First-principles data

## initially bare Si(100), with buckled dimers (p(2×2)), then modified (added HBr: 0.8 per nm²), recoil ejection of H from the surface, kick along the outward normal to the H atom, which has 1 H-Si bond to the surface and lies 0.63 Å below the highest atom, 1.18 nm² cell at 0 K, one trajectory after a recoil of 3.687 eV
r2SCAN molecular dynamics results
upward displacement of the H atom at 2.14 fs: 0.53 Å
upward displacement of the H atom at 4.96 fs: 1.05 Å
upward displacement of the H atom at 9.22 fs: 1.56 Å
upward displacement of the H atom at 15.28 fs: 2.05 Å